orthorhombic barium gold gallium germanide BaAu2GaGe in No. 67, Sn_Ga, substituted fraction x = 1/6 | SG4 | electronic DOS in a window of about ±0.4 eV centered on the Fermi energy: 0.487 states/eV per atom
tetragonal Pt2Si, Mg_Si, substituted fraction x = 1/8 | WC (remark: doubtful) | electronic DOS in a window of about ±0.4 eV centered on the Fermi energy: 0.323 states/eV per atom
tetragonal HfZr3CN3 in No. 99 | r²SCAN | electronic DOS in a window of about ±0.4 eV centered on the Fermi energy: 0.284 states/eV per atom
monoclinic intermetallic Ta6W5Al in No. 12 | PBEsol | electronic DOS in a window of about ±0.4 eV centered on the Fermi energy: 0.652 states/eV per atom
Mg9InSn2 in P4/mmm | rMS-RPBEl | electronic DOS in a window of about ±0.4 eV centered on the Fermi energy: 0.388 states/eV per atom
rhombohedral intermetallic MgY3Zn4 in No. 166, Vac_Zn^{0} (8-fold site), 32-atom supercell | PBEsol | electronic DOS in a window of about ±0.4 eV centered on the Fermi energy: 0.694 states/eV per atom
orthorhombic intermetallic Ag6Cu5Al in No. 38 | r²SCAN+D3(BJ) | electronic DOS in a window of about ±0.4 eV centered on the Fermi energy: 0.298 states/eV per atom
C15 TiCo2 in No. 227, Sb_Co, substituted fraction x = 1/16 | LDA | electronic DOS in a window of about ±0.4 eV centered on the Fermi energy: 1.383 states/eV per atom